DFT results

AlCo2Ta(110) (space group Fm-3m, no. 225), 4.2 Å thick | DFT (PBEsol) | surface energy 2.40 J/m²
Ag2Zn3Ga2 (space group C2/m), (100) surface, 17.3 Å film | DFT (PBEsol) | surface energy 1.01 J/m²
NbScGe(001) (space group I4/mmm, no. 139), 22.2 Å thick | WC (remark: doubtful: it includes the strain energy of another functional's geometry) | surface energy 1.08 J/m²
NbAu2 (space group P6/mmm), (11-20) surface, 4.6 Å film | PET-OMat-S (machine-learned potential) | surface energy 1.23 J/m²
Pt2ThB2C(100) (space group I4/mmm, no. 139), 3.8 Å thick | PET-MAD-S 1.6 (machine-learned potential) | surface energy 1.95 J/m²
InZn2La(001) (space group Pmma, no. 51), 15.3 Å thick | SevenNet-l3i5 (machine-learned potential) | surface energy 0.26 J/m²
Zr2Si (space group I4/mmm), (100) surface, 7.7 Å film | SG4 (remark: doubtful: it includes the strain energy of another functional's geometry) | surface energy 2.12 J/m²
CrV3(010) (space group Immm, no. 71), 6.2 Å thick | r2SCAN meta-GGA | surface energy 2.93 J/m²
NiTiHfSi3(010) (space group Amm2, no. 38), 7.4 Å thick | DFT (PBEsol) | surface energy 1.86 J/m²
Al6Ag(001) (space group I4/mmm, no. 139), 13.7 Å thick | DFT-LDA (remark: doubtful: it includes the strain energy of another functional's geometry) | surface energy 1.33 J/m²
HfVGa (space group P4/nmm), (100) surface, 9.2 Å film | HISS (remark: doubtful: it includes the strain energy of another functional's geometry) | surface energy 2.46 J/m²
GaTi3N(100) (space group P4/mbm, no. 127), 5.7 Å thick | r2SCAN meta-GGA | surface energy 2.25 J/m²
Y2ScAg (space group P4/mmm), (110) surface, 7.4 Å film | HISS (remark: doubtful: it includes the strain energy of another functional's geometry) | surface energy 1.00 J/m²
HfNH(110) (space group F-43m, no. 216), 7.0 Å thick | DFT (PBEsol) | surface energy 1.58 J/m²
C40 VSi2(11-20), 5.3 Å thick | HISS (remark: doubtful: it includes the strain energy of another functional's geometry) | surface energy 2.44 J/m²
Sn4S5(001) (space group I4/m, no. 87), 11.1 Å thick | PET-OMAD-S (machine-learned potential) | surface energy 0.23 J/m²